Simulation summary

* isolated Ni(ads) on biaxially strained Al(111) (ε = −3%, compressive): RPBE (remark: not checked against measurements) Ea for hopping along the fast-diffusion direction 0.062 eV, adatom–substrate atom exchange barrier 0.450 eV
* one adsorbed Au atom on an Zr(0001) substrate: PBEsol (remark: the same calculation in r2SCAN+rVV10 missed its lab check on barriers) Ea for hopping along the fast-diffusion direction 0.124 eV
* one adsorbed F atom on an Pd(100) substrate: RPBE (remark: the same calculation in r2SCAN+rVV10 missed its lab check on barriers; the slab's magnetism may be an artefact) Ea for hopping along the fast-diffusion direction 0.109 eV
* one adsorbed N atom on an Re(0001) substrate: r2SCAN+rVV10 (remark: this method missed its lab check on barriers) Ea for hopping along the fast-diffusion direction 0.581 eV
* isolated Pt(ads) on biaxially strained Cu(100) (ε = −3%, compressive): r2SCAN+rVV10 (remark: not checked against measurements) Ea for hopping along the fast-diffusion direction 0.906 eV, adatom–substrate atom exchange barrier 1.027 eV
* one W atom coadsorbed with 0.25 monolayer of I on Pt(111): PBEsol (remark: not checked against measurements; it has partly or wholly broken a bond of the surface; the added element's arrangement is assumed) Ea for hopping along the fast-diffusion direction 0.327 eV
* isolated Ni(ads) on biaxially strained Ta(110) (ε = −3%, compressive): r2SCAN+rVV10 (remark: not checked against measurements) Ea for hopping along the fast-diffusion direction 0.468 eV
* a single S adatom on bare TiC(100): rev-vdW-DF2 (remark: the same calculation in r2SCAN+rVV10 missed its lab check on barriers) Ea for hopping along the fast-diffusion direction 0.701 eV
* a single Na adatom on TiN(111), with a full layer of NH in the places of the next N: RPBE (remark: the same calculation in r2SCAN+rVV10 missed its lab check on barriers; an idealized termination) Ea for hopping along the fast-diffusion direction 0.249 eV
* a single W adatom on Mo(110) with Zn in a quarter of its top layer: PBEsol (remark: not checked against measurements; the added element's arrangement is assumed) Ea for hopping along the fast-diffusion direction 1.687 eV, adatom–substrate atom exchange barrier 1.091 eV
* one W atom coadsorbed with 0.25 monolayer of O on Ru(0001): r2SCAN+rVV10 (remark: not checked against measurements; the adatom is metastable, as it's lower once it enters or rearranges the surface; it may sink or react before it hops; the slab's magnetism may be an artefact; the added element's arrangement is assumed) Ea for hopping along the fast-diffusion direction 1.484 eV
* single W adatom on a single pseudomorphic layer of Ru on Ir(111): PBEsol (remark: not checked against measurements; the added element's arrangement is assumed) Ea for hopping along the fast-diffusion direction 0.639 eV
* one adsorbed Y atom on an Au(100) substrate: RPBE (remark: the same calculation in r2SCAN+rVV10 missed its lab check on barriers; the adatom is metastable, as it's lower once it enters or rearranges the surface) Ea for hopping along the fast-diffusion direction 0.693 eV, adatom–substrate atom exchange barrier 0.024 eV
* atomic C on a single SnS₂ sheet (1T polytype, isolated adatom): rev-vdW-DF2 (remark: the same calculation in r2SCAN+rVV10 missed its lab check on barriers; the adatom is metastable, as it's lower once it enters or rearranges the surface; it may sink or react before it hops) Ea for hopping along the fast-diffusion direction 1.427 eV
* one adsorbed Pb atom on an Rh(100) substrate: RPBE (remark: the same calculation in r2SCAN+rVV10 missed its lab check on barriers) Ea for hopping along the fast-diffusion direction 0.449 eV
* one adsorbed Pd atom on an Zn(0001) substrate: RPBE (remark: the same calculation in r2SCAN+rVV10 missed its lab check on barriers) Ea for hopping along the fast-diffusion direction 0.017 eV
* a single N adatom on Ag(100): PBEsol (remark: the same calculation in r2SCAN+rVV10 missed its lab check on barriers) Ea for hopping along the fast-diffusion direction 1.099 eV
* one adsorbed Sn atom on the bare (101̄0) surface of AlN: r2SCAN+rVV10 (remark: this method missed its lab check on barriers; assumes that the spin changes freely along the path) Ea for hopping along the fast-diffusion direction 0.272 eV, Ea for hopping along the second-fastest diffusion direction 1.401 eV
* one Pt adatom on a single-layer h-BN sheet: r2SCAN+rVV10 (remark: this method missed its lab check on barriers) Ea for hopping along the fast-diffusion direction 0.659 eV
* one adsorbed B atom on the bare (100) surface of TaC: r2SCAN+rVV10 (remark: this method missed its lab check on barriers) Ea for hopping along the fast-diffusion direction 0.350 eV
* a single Ni adatom on V(110): RPBE (remark: the same calculation in r2SCAN+rVV10 missed its lab check on barriers; the slab's magnetism may be an artefact) Ea for hopping along the fast-diffusion direction 0.316 eV
* one adsorbed Ir atom on an Os(0001) substrate: RPBE (remark: the same calculation in r2SCAN+rVV10 missed its lab check on barriers) Ea for hopping along the fast-diffusion direction 0.639 eV
* single Bi adatom on 1L-MoTe₂: PBEsol (remark: the same calculation in r2SCAN+rVV10 missed its lab check on barriers; a closer site of lower spin may have been missed) Ea for hopping along the fast-diffusion direction 0.102 eV
* one Ni atom adsorbed on the Co(0001) slab with an applied equibiaxial tensile strain of 1.5%: RPBE (remark: not checked against measurements) Ea for hopping along the fast-diffusion direction 0.151 eV
* a single Au adatom on monolayer 1T-PtS2: r2SCAN+rVV10 (remark: this method missed its lab check on barriers; may depend on the cell and k-mesh) Ea for hopping along the fast-diffusion direction 0.175 eV
* a single Al adatom on monolayer 1T-HfSe2: rev-vdW-DF2 (remark: the same calculation in r2SCAN+rVV10 missed its lab check on barriers) Ea for hopping along the fast-diffusion direction 0.156 eV
* one adsorbed Hf atom on the bare (100) surface of MgO: r2SCAN+rVV10 (remark: this method missed its lab check on barriers; assumes that the spin changes freely along the path) Ea for hopping along the fast-diffusion direction 0.845 eV
* single Co adatom on 1L-MoSe₂: PBEsol (remark: the same calculation in r2SCAN+rVV10 missed its lab check on barriers; assumes that the spin changes freely along the path) Ea for hopping along the fast-diffusion direction 1.425 eV
* a single S adatom on bare wurtzite ZnO(10-10): r2SCAN+rVV10 (remark: this method missed its lab check on barriers; assumes that the spin changes freely along the path) Ea for hopping along the fast-diffusion direction 1.276 eV, Ea for hopping along the second-fastest diffusion direction 1.390 eV
* single V atom adsorbed on the Cl-passivated Si(100)-2×1 surface with one Cl per dimer atom: HSE06//r2SCAN+rVV10 (remark: the same calculation in r2SCAN+rVV10 missed its lab check on barriers; the adatom is metastable, as it's lower once it enters or rearranges the surface; it may sink or react before it hops; may depend on the cell and k-mesh) Ea for hopping along the fast-diffusion direction 1.063 eV
* a single Mo adatom on monolayer 1T-PtSe2: rev-vdW-DF2 (remark: the same calculation in r2SCAN+rVV10 missed its lab check on barriers; the adatom is metastable, as it's lower once it enters or rearranges the surface; it may sink or react before it hops; assumes that the spin changes freely along the path) Ea for hopping along the fast-diffusion direction 0.966 eV
* single Hf adatom on 1L-WSe₂: PBEsol (remark: the same calculation in r2SCAN+rVV10 missed its lab check on barriers; the adatom is metastable, as it's lower once it enters or rearranges the surface) Ea for hopping along the fast-diffusion direction 0.774 eV